{"compound": "FeMnW₂V₄", "space_group": "Pmm2, No. 25", "method": "DFT-r2SCAN", "remark": "doubtful", "spin polarisation near the Fermi level [%]": 10.42, "largest spin moment on one atom [μB]": 2.579}
{"compound": "ordered Hf₀.₅Ti₀.₅Br₁.₅Cl₁.₅", "space_group": "P31m, No. 157", "system": "superlattice with 1/1 periodicity", "method": "DFT (LDA)", "remark": "doubtful: the k-mesh, or the interpolation on it, may be too coarse", "spin polarisation near the Fermi level [%]": 49.68, "largest spin moment on one atom [μB]": 0.517}
{"compound": "ordered Hf₀.₅Ti₀.₅Cl₃", "space_group": "P3̄1m, No. 162", "method": "rev-vdW-DF2", "remark": "doubtful: the k-mesh, or the interpolation on it, may be too coarse", "spin polarisation near the Fermi level [%]": 49.52, "largest spin moment on one atom [μB]": 0.503}
{"compound": "BaEuZn4Si3Ge", "space_group": "Amm2", "system": "1 + 1 superlattice", "method": "MGGAC", "spin polarisation near the Fermi level [%]": 67.36, "largest spin moment on one atom [μB]": 6.559}
{"compound": "ordered MnFe₂Sn₀.₅Si₀.₅", "space_group": "P4/nmm, No. 129", "system": "superlattice with 2/2 periodicity", "method": "DFT-r2SCAN", "remark": "doubtful: the average over energy may be far from the value at the Fermi level itself, and can even change the other way", "spin polarisation near the Fermi level [%]": -23.67}
{"compound": "IrFe₃Ti₂Hf₂", "space_group": "P4mm, No. 99", "system": "superlattice with 2/2 periodicity", "method": "DFT (LDA)", "spin polarisation near the Fermi level [%]": 12.23}
{"compound": "ordered Hf₀.₅Ti₀.₅I₂.₅Br₀.₅", "space_group": "Amm2, No. 38", "system": "superlattice with 2/2 periodicity", "method": "rev-vdW-DF2", "remark": "doubtful: the k-mesh, or the interpolation on it, may be too coarse", "spin polarisation near the Fermi level [%]": 46.25, "largest spin moment on one atom [μB]": 0.441}
{"compound": "MoRh2Al3", "space_group": "P4/mmm", "method": "DFT-r2SCAN", "spin polarisation near the Fermi level [%]": 21.45, "largest spin moment on one atom [μB]": 0.495}
{"compound": "WVO₄", "space_group": "P2₁/m, No. 11", "system": "superlattice with 4/4 periodicity", "method": "DFT-HSE06", "spin polarisation near the Fermi level [%]": 51.88, "largest spin moment on one atom [μB]": 1.300}
{"compound": "Fe₃MnHf₄", "space_group": "P4/mmm, No. 123", "method": "BEEF-vdW", "spin polarisation near the Fermi level [%]": -14.87, "largest spin moment on one atom [μB]": 0.360}
{"compound": "ordered Hf₀.₅Ti₀.₅Br₃", "space_group": "P3̄1m, No. 162", "method": "rev-vdW-DF2", "remark": "doubtful: the k-mesh, or the interpolation on it, may be too coarse", "spin polarisation near the Fermi level [%]": 50.60, "largest spin moment on one atom [μB]": 0.510}
{"compound": "SmOBr", "space_group": "P4/nmm, No. 129", "method": "LDA (VWN)", "spin polarisation near the Fermi level [%]": 99.99, "largest spin moment on one atom [μB]": 5.138}
{"compound": "Pd₈Co₂PtFe", "space_group": "Pm, No. 6", "method": "DFT-PBEsol", "spin polarisation near the Fermi level [%]": -41.53}
{"compound": "AgEuAs", "space_group": "P6₃/mmc, No. 194", "method": "DFT-r2SCAN", "spin polarisation near the Fermi level [%]": 98.92, "largest spin moment on one atom [μB]": 6.535}
{"compound": "RhCoCr₄", "space_group": "Pmma, No. 51", "system": "superlattice with 2/2 periodicity", "method": "TM", "spin polarisation near the Fermi level [%]": -0.38, "largest spin moment on one atom [μB]": 1.150}
{"compound": "SnNiCo", "space_group": "Cmcm, No. 63", "method": "DFT-r2SCAN", "spin polarisation near the Fermi level [%]": -36.37, "largest spin moment on one atom [μB]": 1.498}
{"compound": "Ir2Co2SiGe", "space_group": "P4/nmm", "system": "2 + 2 superlattice", "method": "DFT-r2SCAN", "spin polarisation near the Fermi level [%]": -61.50, "largest spin moment on one atom [μB]": 1.535}
{"compound": "CrTiLiNaSe₄", "space_group": "P2, No. 3", "system": "superlattice with 2/2 periodicity", "method": "DFT (LDA)", "spin polarisation near the Fermi level [%]": 43.62, "largest spin moment on one atom [μB]": 3.094}
{"compound": "NiAu₂Li₂", "space_group": "Pmmn, No. 59", "system": "superlattice with 2/2 periodicity", "method": "DFT-PBEsol", "spin polarisation near the Fermi level [%]": -21.24}
{"compound": "FeMnWMoV₄", "space_group": "Pm, No. 6", "system": "superlattice with 2/2 periodicity", "method": "DFT-r2SCAN", "remark": "doubtful", "spin polarisation near the Fermi level [%]": 5.46, "largest spin moment on one atom [μB]": 2.639}
{"compound": "Mn2Ga2Se5", "system": "sheet", "method": "r2SCAN+rVV10", "remark": "not the ground state; doubtful", "spin polarisation near the Fermi level [%]": 72.34}
{"compound": "ordered TiZn₀.₅Cd₀.₅Mg₂", "space_group": "P4/mmm, No. 123", "system": "superlattice with 1/1 periodicity", "method": "TASK", "remark": "not the ground state", "spin polarisation near the Fermi level [%]": -20.96, "largest spin moment on one atom [μB]": 1.521}